crystal & symmetry & method & result \\
\hline
La3Sn7 & Cmmm & DFT-r2SCAN & C44 33.2 GPa; C55 45.3 GPa; C66 34.8 GPa \\
ThPd & Pnma & DFT-r2SCAN & C11 121 GPa; C12 91.4 GPa; C13 91.4 GPa; C22 133 GPa; C23 103 GPa; C33 132 GPa \\